Q: What does B3LYP-D4/C-PCM give for the second TS of F⁻-induced Si–N bond scission in aqueous Si(OH)3-NHBH2 (a molecular model of SiBN) (3 further explicit waters, etchant at 1 mol/L, associative path; at this point: Si-N breaks and H transfer)?
A: The length of the Si–N bond to the leaving group is 2.736 Å and the magnitude of the unstable-mode frequency is 144 cm⁻¹.

Q: What does r2SCAN meta-GGA give for Ru (space group P63/mmc, No. 194) (under [10-10] uniaxial compressive stress) (remark: past the first instability in r2SCAN)?
A: The effective elastic modulus of the slowest sound wave at a compressive strain of 11% is 55.2 GPa.

Q: What does PBE0-D3(BJ) give for the gas-phase reaction Mo(NtBu)2(NMe2)2 + H2O → Mo(NtBu)2(NMe2)(OH) + HNMe2 (remark: not checked against measurements)?
A: The ΔH_rxn at 298 K is -13.3 kJ mol⁻¹ and the entropy of reaction, ΔS_rxn (T = 298 K, P = 1 bar) is 26 J/(mol K).

Q: What does B3LYP-D4/C-PCM give for the fourth transition state in the aqueous cleavage of the Si-O bond of SiF3-OSiF3 (a cluster model of SiO2) by HF with H3O⁺ (3 further explicit waters, etchant at 1 mol/L, its parts already together, associative path; at this point: Si-O breaks)?
A: The length of the Si–O bond to the leaving group is 3.274 Å and the magnitude of the unstable-mode frequency is 40 cm⁻¹.

Q: What does r2SCAN-D4//ωB97X-D3(BJ) give for gaseous BeF2 (name: beryllium difluoride) (remark: not checked against measurements)?
A: The vertical IE is 14.40 eV and the IE_ad is 14.30 eV.

Task: estimate the ωB97M-V/SMD//B3LYP-D4 result for the aqueous oxidation of the Si-Si bond of Si(OH)3-SiH3 (a cluster model of silicon) by HO2⁻ (no further explicit waters, etchant at 1 mol/L, multistep oxidation) (remark: this method missed its lab check; with so few waters the separated reactants lie too high, so the etchant seems too reactive).
Answer: overall free-energy barrier ΔG‡ (25 °C, largest climb from the reactants or any earlier minimum) 30.8 kJ mol⁻¹ and log10(k_Eyring/s⁻¹) per bond at 25 °C with 1 mol/L etchant 7.4

Q: What does B2GP-PLYP-D3(BJ)//ωB97X-D3(BJ) give for the gas-phase dissociative electron attachment e⁻ + MoEtCl4 → MoCl4 + C2H5⁻ (remark: not checked against measurements)?
A: The thermodynamic threshold (T = 0 K) is 1.41 eV.

Task: estimate the r2SCAN meta-GGA result for O_i in Zr4Al3 (space group P6/mmm, No. 191) (remark: not checked against measurements).
Answer: relative formation energy of O (most stable site = 0) under extreme Zr-rich conditions, at which a native defect forms at no energy cost 0.00 eV, relative formation energy of O (most stable site = 0) under extreme Al-rich conditions, at which a native defect forms at no energy cost 0.00 eV and formation energy relative to the most stable O site, at the midpoint of the chemical potential range 0.00 eV

Task: estimate the detailed balance with unit sticking on r2SCAN+rVV10//rev-vdW-DF2 result for (110)-oriented γ-TiAl with Al(CH3CH(CH2)CH3)2F adsorbed on its Al-terminated surface (remark: the same calculation in rev-vdW-DF2 missed its lab check on binding energies; the slab's lower magnetic state isn't used).
Answer: log10 of the thermal desorption rate constant k_des in s⁻¹ at 200 °C -1.0, log10 of the thermal desorption rate constant k_des in s⁻¹ at 300 °C 2.4 and log10 of the thermal desorption rate constant k_des in s⁻¹ at 400 °C 4.9

Q: What does ωB97M(2)//PBE0-D3(BJ) give for the gas-phase reaction ZnMe2 + H2S → ZnMe(SH) + CH4 (remark: not checked against measurements; the barrier from the reactants' complex may be much higher)?
A: The one-step enthalpic barrier at 298 K, measured from the isolated reactants is 86.1 kJ mol⁻¹.

Task: estimate the PBE0-D3(BJ) result for the gas-phase reaction AlCl3(AsH3) → AlCl3 + AsH3 (remark: this method missed its lab check).
Answer: bond dissociation enthalpy at 298 K 68.6 kJ mol⁻¹ and entropy of reaction, ΔS_rxn (T = 298 K, P = 1 bar) 137 J/(mol K)

Q: What does r2SCAN meta-GGA give for (Hf, C)-codoped zb-Al0.75Sc0.25N (Hf on 8.33% of cation sites, C on 8.33% of anion sites) (relaxed lattice parameters and positions (zero stress), one Al32Sc12Hf4C4N44 SQS, no configurational averaging) (remark: not checked against measurements)?
A: The energy referenced to the wurtzite polymorph is 133.1 meV per formula unit.

Q: What does PBE0-D3(BJ)/SMD//B3LYP-D4 give for the aqueous cleavage of the Si-N bond of Si(NH2)3-N(SiH3)2 (a cluster model of silicon nitride) by two HF (3 further explicit waters, etchant at 1 mol/L, its parts already together, associative path) (remark: this method missed its lab check; the change with temperature is unreliable; probably overstates the barrier, as another protonated group would leave first; another path, with a much lower barrier, may be taken instead; ωB97M-V's Si-N barriers are far below those from measured etch rates)?
A: The log10 of the per-bond transition state theory rate in s⁻¹ at 80 °C with 1 M preformed etchant complex is 1.9.

Task: estimate the r2SCAN meta-GGA result for a Ga atom (bonded to 4 O; 3.54 Å from the defect) at interstitial H (charge -1; as a hydroxyl; nearest metals In at 2.6 Å, Zn at 2.6 Å, Ga at 3.0 Å, Ga at 3.0 Å and Ga at 3.1 Å) in amorphous InGaZnO4 with a low mass density of 5.24 g cm⁻³ (remark: such values missed their lab check; a learned potential made the glass; metals trap two of the electrons, and in HSE06 such forms are almost never as stable as charge +1).
Answer: ⁷¹Ga NMR quadrupolar coupling parameter C_Q -4.3 MHz and EFG asymmetry parameter η 0.50

Q: What does r2SCAN meta-GGA give for Ca-Si divacancy in CaSi2 (space group R-3m, No. 166) (remark: this method missed its lab check on diffusion in compounds; uses lower magnetic states in which it wasn't relaxed)?
A: The migration barrier in the basal plane is 0.46 eV and the basal-plane diffusion activation energy Q, E_f + Em, stoichiometric composition at 300 °C is 2.63 eV.

Q: What does HSE06 on r2SCAN geometries give for an O atom (bonded to 2 In and 1 Ga; 3.37 Å from the defect) at an O vacancy holding one H (charge +1; as H on metal; the missing O was bonded to 2 Ga and 1 Zn; nearest metals Ga at 1.8 Å, Zn at 1.9 Å, Ga at 2.6 Å, Ga at 2.7 Å and Ga at 3.7 Å) in amorphous In-Ga-Zn oxide (In:Ga:Zn = 2:1:1) (remark: such values missed their lab check; a learned potential made the glass; the sign means little, as η is near 1)?
A: The nuclear quadrupole coupling constant C_Q of ¹⁷O is 4.61 MHz.